{"formula": "orthorhombic ordered W0.5Mo0.5", "sg": "Cmmm", "case": "(010) surface, 4.5 Å film", "xc": "GGA-PBE", "mean nearest-neighbor separation [Å]": 2.588, "slab thickness d between the centres of the outermost atoms [Å]": 2.050, "minimum interatomic distance [Å]": 2.584}
{"formula": "tetragonal ScAu2", "sg": "I4/mmm", "case": "(001) surface, 17.6 Å film", "xc": "r²SCAN", "calculated bandgap energy [eV]": 0.00}
{"formula": "monoclinic Ge2Si", "sg": "Pm", "xc": "HSE03", "calculated largest eigenvalue gap in the neighborhood of the Fermi level [eV]": 0.828, "calculated energy separation between the highest filled and lowest empty states [eV]": 0.828}
{"formula": "Pd2TeSe3", "sg": "P21", "case": "neutral Pd-on-Te antisite, 24-atom cell, from the pure elements", "xc": "PET-OMat-S (machine-learned potential)", "formation enthalpy [eV]": 1.57}
{"formula": "monoclinic Ge5SSe2Te2", "sg": "Cm", "case": "(010) surface, 8.0 Å film", "xc": "optB88-vdW", "calculated bandgap energy [eV]": 0.72}
{"formula": "MgPbC2N4", "sg": "C2/m", "case": "neutral C vacancy, 32-atom cell", "xc": "GGA-PBE", "remark": "doubtful", "net spin magnetisation per cell [Bohr magnetons]": 0.171, "largest on-site spin moment [Bohr magnetons]": 0.028}
{"formula": "triclinic As2S3 (arsenious sulfide)", "sg": "P-1", "case": "2D sheet, 1 layer", "xc": "HSE06@PBE", "valence band maximum below the vacuum level [eV]": 6.24}
{"formula": "MoPt2-type WPt2", "case": "Ta_W, 1 in 9", "xc": "GGA-PBE", "remark": "doubtful: it includes the strain energy of another functional's geometry", "substitutional energy [eV]": -1.34}